Crystal	Space group	Theory	Remark	Result
monoclinic Ag3 Bi1 Se4 (100)	No. 12	r2SCAN+rVV10	-	surface energy 0.55 J/m2
rhombohedral Mg3 Mn1 Ni8	No. 160	r²SCAN	the magnetic order is undecided	largest atomic moment 4.04 μB; magnetisation 0.57 T; size of the spin polarisation at Fermi level 51 %; lead of parallel spins over the best other order 2 meV per magnetic atom